Calculated properties

LaScSbTe (R3m) was studied in rev-vdW-DF2, where its density of states within about 0.2 eV of the Fermi energy equals 0.475 states/eV per atom and its ⟨vF⟩ equals 5.466 10⁵ m/s.
W₅Mo₄ (No. 139) (-3% biaxial strain in the (100) plane) was studied in optB88-vdW, where its density of states within about 0.2 eV of the Fermi energy equals 0.558 states/eV per atom.
ordered HfS₁.₅Te₀.₅ (No. 156) was studied in LDA, where its density of states within about 0.2 eV of the Fermi energy equals 0.248 states/eV per atom.
Ti3FeAl4 (P4/mmm) was studied in AM05, where its density of states within about 0.2 eV of the Fermi energy equals 0.977 states/eV per atom.
CoIn₂ (No. 140) was studied in vdW-DF-cx (remark: doubtful), where its density of states within about 0.2 eV of the Fermi energy equals 0.762 states/eV per atom.
Within GGA-PBEsol, NbTi₃Sb₂P₂ (No. 156) (-1.5% uniaxial strain along [0001]) is found to have a density of states within about 0.2 eV of the Fermi energy of 0.402 states/eV per atom, a strain energy of 1.635 meV per atom and a uniaxial stress σ (positive in tension) of -1.994 GPa.
Within r²SCAN, NiCoO2 (R-3m) (+3.6% biaxial strain in the (0001) plane, other dimensions held) is found to have a density of states within about 0.2 eV of the Fermi energy of 0.231 states/eV per atom, a ⟨vF⟩ of 3.700 10⁵ m/s, a strain energy of 30.72 meV per atom and an average in-plane stress (σxx + σyy)/2 (tensile > 0) of 13.42 GPa.
CuGaW₂O₆ (No. 146) (+1.6% biaxial strain in the (0001) plane) was studied in HSE, where its density of states within about 0.2 eV of the Fermi energy equals 0.405 states/eV per atom, its strain energy equals 4.923 meV per atom and its average in-plane stress (σxx + σyy)/2 (tensile > 0) equals 4.516 GPa.
ZrFe4Au (F-43m) (-1.5% biaxial strain in the (001) plane) was studied in r²SCAN, where its density of states within about 0.2 eV of the Fermi energy equals 0.431 states/eV per atom, its spin polarization around the Fermi energy equals -19.33 %, its maximum local spin moment equals 2.628 μB, its strain energy equals 5.096 meV per atom and its average in-plane stress (σxx + σyy)/2 (tensile > 0) equals -4.001 GPa.
Within vdW-DF-cx, WVSi₂C₄ (No. 156) is found to have a density of states within about 0.2 eV of the Fermi energy of 0.391 states/eV per atom.
Within r²SCAN+SOC, Mo3AsP2 (P-6m2) (on the lattice of Ta3AsP2) is found to have a density of states within about 0.2 eV of the Fermi energy of 0.468 states/eV per atom.
ordered Ge₀.₃₇₅Sn₀.₆₂₅ (No. 160) was studied in mTASK, where its density of states within about 0.2 eV of the Fermi energy equals 0.075 states/eV per atom.
Rb2HgF5 (P4/mmm) was studied in AM05, where its density of states within about 0.2 eV of the Fermi energy equals 0.692 states/eV per atom.
Within LDA, Rh₃CuAl₄ (No. 123) is found to have a density of states within about 0.2 eV of the Fermi energy of 0.230 states/eV per atom.
Within r²SCAN, SrIrZn (No. 187) is found to have a density of states within about 0.2 eV of the Fermi energy of 0.336 states/eV per atom, a ⟨vF⟩ of 6.978 10⁵ m/s, an orientationally averaged unscreened plasma frequency of 4.487 eV, a basal-plane Drude plasma energy ħω_p of 5.149 eV, an intraband plasma energy for polarisation parallel to the c axis of 2.716 eV and a product of resistivity and electron mean free path, averaged over directions of 18.43 10⁻¹⁶ Ω m².
Within r²SCAN, CaMgZn2In (I-4m2) is found to have a density of states within about 0.2 eV of the Fermi energy of 0.454 states/eV per atom.
CuMgPtSb (No. 216) was studied in LDA, where its density of states within about 0.2 eV of the Fermi energy equals 0.294 states/eV per atom and its ⟨vF⟩ equals 5.839 10⁵ m/s.
CuGeBi (F-43m) was studied in TASK, where its density of states within about 0.2 eV of the Fermi energy equals 0.266 states/eV per atom and its ⟨vF⟩ equals 7.044 10⁵ m/s.
Within r²SCAN, Hf2RhCu3 (P4mm) is found to have a density of states within about 0.2 eV of the Fermi energy of 0.455 states/eV per atom.
Pd₅ZnSe (No. 123) was studied in LDA, where its density of states within about 0.2 eV of the Fermi energy equals 0.274 states/eV per atom.
LaSc₂Zn (No. 99) was studied in HSE03+SOC, where its density of states within about 0.2 eV of the Fermi energy equals 1.282 states/eV per atom and its ⟨vF⟩ equals 1.808 10⁵ m/s.
Within r²SCAN, Ca2Au3Si (R-3m) is found to have a density of states within about 0.2 eV of the Fermi energy of 0.353 states/eV per atom, an orientationally averaged unscreened plasma frequency of 5.651 eV, a basal-plane Drude plasma energy ħω_p of 5.157 eV, an intraband plasma energy for polarisation parallel to the c axis of 6.528 eV, a product of resistivity and electron mean free path, averaged over directions of 14.07 10⁻¹⁶ Ω m² and a product of resistivity and electron mean free path in the ab plane of 15.71 10⁻¹⁶ Ω m².
SrYIr₄ (No. 216) was studied in HISS, where its density of states within about 0.2 eV of the Fermi energy equals 0.647 states/eV per atom.
Within GGA-PBEsol, Zr₆PdSi₂ (No. 189) is found to have a density of states within about 0.2 eV of the Fermi energy of 1.002 states/eV per atom, a Hill shear modulus of 59.43 GPa, a VRH-averaged elastic modulus E of 154.8 GPa, a C11 of 214.8 GPa, a C12 of 86.33 GPa and a C13 of 101.5 GPa.